Task: estimate the EAM (force field) result for PtCu5 intermetallic (Cmmm) (at 5 GPa).
Answer: bulk modulus K 185 GPa

Task: estimate the SG4 result for Mg2SnS4 (magnesium tin sulfide) (I-42m).
Answer: bulk modulus K 27 GPa

Task: estimate the SevenNet-0 (machine-learned potential) result for Hf4Mo3 intermetallic (R-3m) (at the lattice parameters of Nb4Mo3).
Answer: bulk modulus K 206 GPa

Q: What does r2SCAN give for BaCaPCl (R3m)?
A: The bulk modulus K is 33 GPa.

Task: estimate the PBEsol result for RuCu2Al4 (Cmmm).
Answer: bulk modulus K 140 GPa

Task: estimate the PBEsol result for Ni2RhAl4 (R-3m).
Answer: bulk modulus K 154 GPa

Task: estimate the r2SCAN result for MnGeSb2O8 (Cmmm) (remark: not the ground state).
Answer: bulk modulus K 200 GPa

Task: estimate the BEEF-vdW result for ZnLi7 intermetallic (Fm-3m).
Answer: bulk modulus K 22 GPa

Q: What does MACE-MPA-0+D3(BJ) (machine-learned potential) give for Pb2Zn2S3Se (R3m)?
A: The bulk modulus K is 72 GPa.

Task: estimate the LDA result for SeOI2 (Pmmn).
Answer: bulk modulus K 26 GPa

Q: What does r2SCAN give for CsTlCu2Br4 (I222)?
A: The bulk modulus K is 10 GPa.

Task: estimate the PET-OMat-S (machine-learned potential) result for YAgAl intermetallic (C2/m).
Answer: bulk modulus K 72 GPa